DFT results

NbMoCN in C2, -3% biaxial strain in the (001) plane by PBEsol -> first-shell C bond distance (max.) 2.254 Å, strain perpendicular to the (001) plane 2.130 %
Hf2Zr2CN3 in Imm2 by PBEsol -> first-shell C bond distance (max.) 2.277 Å
ZrTa3C4 in C2/m, +0.5% biaxial strain in the (001) plane by r2SCAN -> first-shell C bond distance (max.) 2.318 Å, strain perpendicular to the (001) plane -0.245 %
WC in Cmcm by PBEsol -> first-shell C bond distance (max.) 2.172 Å
Nb$_{2}$Hf$_{3}$Ti$_{2}$C$_{7}$ in Imm2, +0.75% equibiaxial strain in (001) by PBEsol -> first-shell C bond distance (max.) 2.297 Å, strain perpendicular to the (001) plane -0.390 %
Ge$_{5}$Si$_{6}$C$_{5}$ in Cm, pressure: 8 GPa by LDA -> first-shell C bond distance (max.) 2.010 Å, ΔV/V -5.395 %
Nb4MnC2S4 in P2/m, +2% uniaxial strain along [100] by PBEsol -> first-shell C bond distance (max.) 2.248 Å, ⟨ε$_{⊥}$⟩ -0.447 %
Nb$_{4}$CP$_{3}$ in Pmmm, pressure: 5 GPa by PBEsol -> first-shell C bond distance (max.) 2.430 Å, ΔV/V -2.449 %